Simulation summary

PET-MAD-S 1.6 (machine-learned potential) gives Cu$_{6}$Y$_{2}$Ca (P6/mmm) (remark: without LO-TO splitting) an ω$_{max}$(Γ) of 222 1/cm. r²SCAN+D3(BJ)+SOC predicts that the Ga$_{2}$Mg$_{6}$N(111) surface (Fm-3m) (5.0 Å thick) (remark: doubtful: it includes the strain energy of another functional's geometry) has a surface formation energy of 0.91 J m-2. BEEF-vdW gives the ZnAcAsO(101) surface (P4/nmm) (11.3 Å thick) a computed direct band gap of 0.685 eV. PBEsol predicts that Sc$_{2}$Y$_{2}$La (P4/mbm) has a cell volume per atom of 29.4 Å^3/atom. LDA gives the (110) surface of CoSn4 (Ccce) (8.2 Å film) (remark: doubtful: it includes the strain energy of another functional's geometry) a surface formation energy of 0.83 J m-2. PBEsol predicts that the AlCuPt$_{4}$Co$_{2}$(010) surface (Cm) (5.4 Å thick) has a surface formation energy of 2.13 J m-2. LDA predicts that the ordered NiGa$_{0.8}$Al$_{0.2}$(110) surface (P4/mmm) (8.2 Å thick) (remark: doubtful) has a density of states within about 0.2 eV of the Fermi energy of 0.575 states/eV per atom. HSE06 predicts that a neutral yttrium antisite on the aluminum site in Al$_{3}$CuNiPdY$_{3}$ (P3) (27 atoms per supercell) has a density of states within about 0.4 eV of the Fermi energy of 0.502 states/eV per atom.